compound & symmetry & system & functional & result & lab value \\
\hline
tetragonal Mn₂Ni₂GeSb & No. 115 & - & r²SCAN & density 7.41 g/cm³; energy above competing phases 54 meV/atom; cohesive energy 3.99 eV/atom; states at Fermi level 0.41 per eV per atom & - \\
orthorhombic rubidium beryllium phosphide RbBeP & No. 31 & - & r2SCAN+rVV10 & density 3.09 g/cm³; energy above competing phases 160 meV/atom; cohesive energy 3.18 eV/atom & - \\
Ca2Pd4B & I4/mmm & - & the learned potential PET-MAD, at its own relaxed structure and not DFT's & volume in a learned potential, at its own relaxed structure 18.98 Å³ per atom; formation energy in a learned potential, at its own relaxed structures -0.499 eV per atom; energy above rivals in a learned potential, at its own relaxed structures 177 meV per atom & - \\
trigonal lithium strontium europium phosphide Li₂SrEuP₂ & No. 164 & - & r²SCAN & largest atomic moment 6.86 μB; magnetisation 0.63 T; size of the spin polarisation at Fermi level 100 %; lead of parallel spins over the best other order 2 meV per magnetic atom & - \\
tetragonal rhenium technetium fluoride ReTcF₈ & No. 123 & - & r2SCAN+rVV10 & magnetic moment 0.00 μB/atom & - \\
matlockite-type strontium fluorobromide & - & - & GGA-PBE & volume 22.7 Å³/atom & - \\
LaNiAl2 & Pmma & - & r²SCAN & density 5.32 g/cm³; cohesive energy 4.51 eV/atom; states at Fermi level 0.746 per eV per atom & - \\
CdFe2SiO6 & P-1 & - & GGA-PBE & largest atomic moment 3.43 μB; magnetisation 0.00 T; lead of parallel spins over the best other order -331 meV per magnetic atom & - \\
cubic Na₆AuTe₂F & No. 225 & - & GGA-PBE & magnetic moment 0.00 μB/atom & - \\
tetragonal thallium tantalum oxide TlTaO₄ & No. 88 & - & HSE & theoretical band gap 3.18 eV & - \\
monoclinic tetraphosphorus hexasulfide & No. 11 & - & r2SCAN+D4 & density 2.20 g/cm³; energy above competing phases 15 meV/atom & - \\
orthorhombic calcium niobium oxynitride & No. 24 & - & HSE & theoretical band gap 1.76 eV & CaNbO2N (perovskite, Pnma): band gap = 2.0 eV \\
tetragonal ZrGa intermetallic & No. 141 & - & GGA-PBE & formation energy -0.64 eV/atom & - \\
Pb2MnHfO6 & R3 & - & r²SCAN & volume 12.5 Å³/atom & - \\
monoclinic HfFe₆Be₆ intermetallic & No. 12 & - & r²SCAN & volume 10.5 Å³/atom & - \\
monoclinic yttrium osmium oxide YOsO₄ & No. 13 & - & r²SCAN & volume 12.3 Å³/atom & - \\
RbLi2YF6 & Pmn21 & - & r²SCAN & theoretical band gap 8.06 eV & - \\
B2 FeCo & Pm-3m & double counting: fixed, kelvin: 1200 & PBEsol+DMFT at 1200 K with a fixed double counting & magnetic ions' share of the states at the poorer edge of the gap by DMFT, taken as 0 if there is no gap or a wide band sets it 0.0 % & - \\
monoclinic rubidium iron chloride RbFe₂Cl₇ & No. 4 & - & GGA-PBE & formation energy -1.10 eV/atom & - \\
Ba2SrWO6 & I4/m & - & r2SCANh & volume 15.7 Å³/atom & - \\
tetragonal Li₂ZnSiS₄ & No. 82 & gap: HSE06, wavelength: 1030, thickness: 500 & r2SCAN+rVV10 with independent particles and HSE06's gap, at long wavelengths & long-wave refractive index by independent particles 2.12; long-wave birefringence by independent particles 0.013 & - \\
soda niter (sodium nitrate) & - & - & HSE & theoretical least direct gap 5.45 eV & - \\
rhombohedral barium samarium oxide Ba₃Sm₄O₉ & No. 146 & - & r²SCAN & volume 18.3 Å³/atom & - \\
LaMnNi3Pd & P63/mmc & - & r²SCAN & magnetic moment 0.85 μB/atom & - \\